crystal  symmetry  system  functional  remark  result
Cd3 Hg1 S4  Amm2, #38  -  HSE06 hybrid DFT  -  energy at which optical absorption first reaches 10 per micrometre 3.257 eV; optical reflectivity at a wavelength of 589 nm 19.29 %; refractive index at 589 nm 2.546; absorption index k at 589 nm 0.206; refractive index at 193 nm 2.347; absorption index k at 193 nm 1.157
Ge3 Sc4 Si1  P-1, #2  P-1 order with 50% unlike pairs  DFT (PBEsol)  -  average volume per atom 18 Å3/atom
Sr2P2O5  Immm  on the lattice of Sr2B2O5  r2SCAN meta-GGA  -  N(E) within ~0.2 eV of EF 0.334 states/eV per atom
Cu1 In2 Na1 Se2 Te2  C2, #5  -  PBEsol+D3(BJ)  doubtful: it includes the strain energy of another functional's geometry  formation energy from the elements -0.4 eV per atom
Br1 Cl2 Cu1 I1 Rb2  Amm2, #38  -  HSE06 hybrid DFT  not the ground state; doubtful: two programs disagree under PBEsol  highest spin magnetic moment among all atomic sites 0.525 Bohr magnetons
K2 O9 Ti4  C2/m, #12  -  HSE06 hybrid DFT  doubtful  hole effective mass (harmonic mean over directions) 4.790 m_0
Al2 B1 In2 P5  I-4m2, #119  -  evGW@r2SCAN  -  theoretical lowest direct bandgap 1.657 eV
Au1 Cl3  P21/c, #14  at 2 GPa  DFT-LDA  -  theoretical lowest direct bandgap 1.056 eV
Ni1 Pd1 Pt2 Si4  Pm, #6  -  DFT (PBEsol)  -  average volume per atom 14 Å3/atom
F5 Fr2 Pd1  P4/mmm, #123  +0.5% biaxial strain in the (001) plane  MS-B86bl  -  N(E) within ~0.2 eV of EF 0.071 states/eV per atom
SrMnZnP  P4/nmm  -  r2SCAN meta-GGA  doubtful: it includes the strain energy of another functional's geometry  formation energy from the elements -0.5 eV per atom
Hf1 Ir7  Fm-3m, #225  -  HSE06 hybrid DFT  -  theoretical VBM–CBM gap 0.0 eV